Calculated properties

| compound | space group | system | functional | remark | result |
|---|---|---|---|---|---|
| gas-phase ligand-exchange reaction Al(C2H5)2Cl + Zn(C2H5)2 → Al(C2H5)3 + Zn(C2H5)Cl | - | - | CCSD(T)//ωB97X-D3(BJ) | not checked against measurements | reaction enthalpy at 298 K 17.6 kJ/mol |
| intermediate of the gas-phase ligand exchange Ru(CH3)Cp(CO)2 + Al(CH3)3 → Ru(CH3)2(CO)2 + Al(CH3)2Cp | - | singlet state, old and new bonds both present | ωB97X-D3(BJ) | - | entropy at 298 K and 1 bar relative to the separated reactants -198.9 J/(mol K); Ru-Al distance (additional bond between the two reactants) 2.51 Å; Ru-Al Mayer bond order (additional bond between the two reactants) 0.28; Ru-C distance (additional bond between the two reactants) 2.35 Å; Ru-C Mayer bond order (additional bond between the two reactants) 0.39; total Hirshfeld charge on the first reactant's atoms 0.00 e |
| (0001) face of wurtzite-structure ZnO after hydroxylation, carrying 5.6 OH bridges per nm² | - | surface O atom (bonded to 2 H and Zn; donating an H bond to O; 0.7 Å above the adsorbate-free surface's top heavy atom) beside reacted SiH3(NiPr2) (split into C6H16NSi (on O) and H (on Zn)), 0.92 nm⁻² coverage | r²SCAN on r²SCAN+rVV10 geometries | the slab has an unscreened polarization field; other products may be lower | Bader charge of O (ground state) -1.33 e; Bader charge of O (with the core hole, counting its charge) -0.88 e |
| gaseous InMe(O2CH) | - | name: (formato)(methyl)indium | G0W0@ωB97X-D3(BJ)//ωB97X-D3(BJ) | not checked against measurements | binding energy of occupied level 1 (counted from the highest, with levels of like energy grouped) 8.0 eV; binding energy of occupied level 2 (counted from the highest, with levels of like energy grouped) 10.2 eV; binding energy of occupied level 3 (counted from the highest, with levels of like energy grouped) 10.9 eV; binding energy of occupied level 4 (counted from the highest, with levels of like energy grouped) 11.3 eV; binding energy of occupied level 5 (counted from the highest, with levels of like energy grouped) 13.0 eV; binding energy of occupied level 6 (counted from the highest, with levels of like energy grouped) 13.5 eV |
| solid Ti2(C8H14NO2)2(OiPr)6 (C8H14NO2 has SMILES COCCN=C(C)C=C(C)[O-]) | - | 1-formula-unit primitive cell of a hypothetical P-1 molecular crystal, packed as in the analogous Zr compound | rev-vdW-DF2 | - | mean Ti-O bond length 1.969 Å; mean Ti-N bond length 2.235 Å; mean bridged Ti-Ti distance 3.380 Å; shortest intermolecular C-H contact 2.67 Å; shortest intermolecular H-H contact 2.23 Å; shortest intermolecular O-H contact 2.62 Å |
| clean (110) surface of InP | - | N atom (in C6H18N3Ti; bonded to 2 C and Ti; one of 2 alike) of the adsorbed product of the step Ti(NMe2)4 → Ti(NMe2)3* + NMe2*, 0.68 nm⁻² coverage | r²SCAN ΔSCF on r²SCAN+rVV10 geometries | not checked against measurements; the product may have lower forms | core-level N 1s binding-energy shift (relative to N bonded to 2 C and Ti in gaseous Ti(NMe2)4) 0.61 eV; initial-state part of the N 1s shift (relative to N bonded to 2 C and Ti in gaseous Ti(NMe2)4) 2.03 eV; final-state (screening) part of the N 1s shift (relative to N bonded to 2 C and Ti in gaseous Ti(NMe2)4) -1.42 eV |
| a-InGaZnO4 obtained at a quenching rate of 3 K ps⁻¹ | - | Ga atom (with a share of the trapped electrons; neighbours O at 1.86, 1.91 and 1.95 Å; nearest metal Ga at 2.35 Å; 1.95 Å from the defect) at an O vacancy holding one H (charge -1; as H on metal; the missing O was bonded to 3 Ga; nearest metals Ga at 1.7 Å, Ga at 2.0 Å, Ga at 2.2 Å, Ga at 3.0 Å and Zn at 3.3 Å) | r2SCAN | such values missed their lab check; a learned potential made the glass; metals trap two of the electrons, and in HSE06 such forms are almost never as stable as charge +1 | quadrupole coupling C_Q of ⁷¹Ga -34.8 MHz; field-gradient asymmetry η 0.36 |
| CuCl(110) slab | - | reaction Cu* + Cl* + 2 N2H4(g) → Cu vacancy + CuCl(N2H4)2(g) at a top Cu atom (originally bonded to 3 Cl), 1.60 nm² supercell | ωB97M-V//r²SCAN+rVV10 | not checked against measurements; the whole slab distorted, so it may not be the real surface | overall reaction energy per atom removed 0.41 eV |
| a free-standing (100) film of 6 cation layers cut from polar orthorhombic (Pca21) ZrO2 | - | polar axis c, 1×2 cell, bare, doped with 1 Al for Zr and 1 F for O per 51 Å² cell, dopants in the second cation layer | PBEsol on r²SCAN+rVV10 geometries | not checked against measurements | solution energy (taking up corundum and HF and giving off monoclinic ZrO2 and H2O) -0.668 eV per Al; change on doping in the vacuum-level step (face near the dopants minus far face) 0.29 eV |
| silicon (Si) | Fd-3m | Ga interstitial at the perfect screw (0°) dislocation, Burgers vector 1/2⟨110⟩, line along ⟨110⟩, core structure: glide set, reconstructed with a double period, one defect per 15.4 Å of line | r2SCAN | this method missed its lab check | binding energy to the dislocation (positive if they attract, Fermi level at mid-gap, charge 0 at the core and +1 in the bulk) 1.48 eV; binding energy to the dislocation (positive if they attract, charge +1) 1.25 eV |
| aluminum nitride (AlN) | - | pair made of gallium on the aluminum site and silicon on the aluminum site, q = +1, point group C1 | PBEsol at r²SCAN's lattice | - | mean distance from Si to 4 N neighbours (for the defect's Si) 1.778 Å |
| bare α-Al2O3(0001) | - | C atom (in C6H18N3Zr; bonded to 3 H and N; C-N 1.47 Å; one of 5 alike) of reacted ZrCp(NMe2)3 (split into C6H18N3Zr (on Al and O) and C5H5 (on Al)), coverage 0.73 per nm² | PBEsol ΔSCF on r²SCAN+rVV10 geometries | not checked against measurements; other products may be lower | core-level C 1s binding-energy shift (relative to C bonded to 3 H and N in gaseous ZrCp(NMe2)3) 0.05 eV |
| carbon (C) | Fd-3m | substitutional cadmium, charge +1, spin 3/2, about Td symmetry, nucleus: C with 4 C at 1.52 to 1.54 Å, 3.66 Å from the atom with the most spin, mean of 12 alike | HSE06 | - | isotropic ¹³C hyperfine coupling a 2.19 MHz; axial ¹³C hyperfine coupling b (A∥ = a + 2b) 0.58 MHz; net spin on the atom (in its Voronoi cell) 0.010 electrons; net s spin on the atom (in its PAW sphere) 0.001 electrons; net p spin on the atom (in its PAW sphere) 0.007 electrons |
| near-interfacial nitrogen vacancy in the Si3N4/GaN(1-100) system | - | depth 6.3 Å in GaN from interface 2, 4 Ga nearest neighbours | HSE06 | one site in one model; shallow levels aren't counted | stable charge with the Fermi level at the VBM of GaN 1 e; stable charge with the Fermi level at the CBM of GaN -1 e |
| chlorine substituting for oxygen in amorphous gallium zinc oxide with Ga:Zn = 1:5 | - | 4-fold O site, pre-defect Zn–O distances 1.82/2.05/2.12/2.18 Å | r2SCAN | a learned potential made the glass; not checked against measurements; one site in one model; includes a lasting rearrangement of the glass | reaction energy of filling the O vacancy (negative if favourable) (from ½Cl2, charge 0 when empty and +1 when filled, Fermi level at the conduction band minimum) -3.28 eV; reaction energy of filling the O vacancy (negative if favourable) (from ½Cl2, charge +2 when empty and +1 when filled, Fermi level at the conduction band minimum) -3.22 eV |
| magnesium oxide (MgO) | - | cobalt on the magnesium site, N↑ − N↓ equivalent to 3 μB at q = 0 and 2 μB at q = -1 | HSE06 | - | transition level above valence band (0/-1) 5.07 eV; transition level below conduction band (0/-1) 1.47 eV |